Y₂ScCu₃O₆ in C2/m by WC (remark: doubtful: it includes the strain energy of another functional's geometry) => energy of mixing from ScCuO2 and YCuO2 in the R-3m structure 10.59 meV/atom